Simulation summary

We ran DFT (PBEsol) on AgSrAs [P4_2/mmc, no. 131] and found that its density is 4.848 g/cm³, its mean distance to the nearest neighbour is 2.646 Å, its lattice constant a is 4.809 Å, its lattice constant c is 8.009 Å and its mean distance from the Sr site to its 4 nearest neighbours is 3.129 Å.
We ran DFT (PBE) on CsCl-type MnNi ((110) in-plane biaxial strain of +1.2%) (remark: not the ground state) and found that its density is 7.658 g/cm³, its mean distance to the nearest neighbour is 2.502 Å, its shortest distance from Ni to its first shell of neighbours is 2.502 Å, its longest distance from Ni to its first shell of neighbours is 2.538 Å and its strain normal to the (110) plane is -0.947 %.
We ran DFT (LDA) on Ag2S [Pn-3m] and found that its density is 5.646 g/cm³, its mean distance to the nearest neighbour is 2.279 Å, its lattice constant a is 5.263 Å and its mean distance from the S site to its 4 nearest neighbours is 2.279 Å. Experiment gives Ag2S (acanthite, P21/c) a density of 7.2 g/cm³.
We ran DFT (PBE) on IrNiCu2 [Pmm2, no. 25] and found that its density is 12.56 g/cm³, its mean distance to the nearest neighbour is 2.565 Å, its lattice constant a is 2.601 Å, its lattice constant b is 3.673 Å, its lattice constant c is 5.230 Å and its mean distance from the Ir site to its 12 nearest neighbours is 2.608 Å.